DFT results

formula, functional, remark, closest Ru separation at the diffusion saddle point (lowest-barrier hop) [Å], "Δz from the clean surface's topmost atom, at the saddle point of the hop with the lowest activation energy [Å]", QTAIM (Bader) charge at the saddle point of the lowest-barrier hop [e], adatom spin moment magnitude (Hirshfeld) at the lowest-barrier hopping saddle point [μB]
single Mo adatom on Ru(0001) with Ge in a quarter of its top layer, PBEsol, the added element's arrangement is assumed, 2.21, 1.46, 0.43, 0.00